{"formula": "Cr2Ti3", "sg": "R-3m", "xc": "DFT (PBEsol)", "volume [Å³ per atom]": 14.1}